SiH$_{2}$Se (P2$_{1}$/c) by r2SCAN+D4 => net magnetization 0.00 μB per atom
SbOCl$_{5}$ (P$\bar{1}$) by r2SCAN+D4 => net magnetization 0.00 μB per atom
AlBaNaF$_{6}$ (F$\bar{4}$3m) by r²SCAN => net magnetization 0.00 μB per atom
beta-YSF by r2SCAN+D3 => net magnetization 0.00 μB per atom
K2BeS2 (Ibam) by r²SCAN => net magnetization 0.00 μB per atom
Ca2YRuO6 (P1) by r²SCAN => net magnetization 0.00 μB per atom
Fe$_{3}$MgGe$_{2}$ (P6/mmm) by GGA-PBE => net magnetization 0.00 μB per atom
VClF2 (P42/mnm) by r2SCAN+U => net magnetization 0.50 μB per atom
Pb$_{2}$FeO$_{6}$P (Cmcm) by r2SCAN+U => net magnetization 0.00 μB per atom
full-Heusler InHfRh$_{2}$ by r²SCAN => net magnetization 0.12 μB per atom
Rb$_{6}$Te$_{2}$O$_{9}$ (C2/c) by r²SCAN => net magnetization 0.00 μB per atom
Cu$_{3}$BaO$_{4}$ (P4/mmm) by r²SCAN (remark: the magnetic order is undecided) => net magnetization 0.00 μB per atom
Mo$_{2}$ClF$_{5}$ (I4$_{1}$md) by r2SCAN+U => net magnetization 0.00 μB per atom
VAgCaO$_{4}$ (Fdd2) by r2SCAN+U => net magnetization 0.00 μB per atom
B20 CrGe (P213) by GGA-PBE => net magnetization 0.00 μB per atom
Co$_{2}$Rb$_{3}$O$_{5}$ (P1) by r2SCAN+U (remark: the magnetic order is undecided) => net magnetization 0.10 μB per atom